diamond cubic Si (Fd-3m), substitutional Cd atom, 1 in 54 by DSH -> largest single-site spin moment (m_max) 0.157 μ_B
laurionite-type HPbOI, Sb on the Pb site, 25% Sb by hybrid DFT (HSE06) (remark: doubtful) -> largest single-site spin moment (m_max) 0.186 μ_B
monoclinic NiVO4 (C2/c), (110) surface, 4.5 Å film by DFT-PBEsol -> largest single-site spin moment (m_max) 0.590 μ_B
rhombohedral RbCl (R3m), S on the Cl site (site 2 of 2), 25% S by hybrid DFT (HSE06) (remark: doubtful: differences from other cells or methods may come from unequal k-meshes, smearings or other settings) -> largest single-site spin moment (m_max) 0.589 μ_B